crystal; space group; system; method; calculated energy band gap [eV]
Al4Ni(110) slab; I4/mmm; 7.8 Å film; HISS; 0.00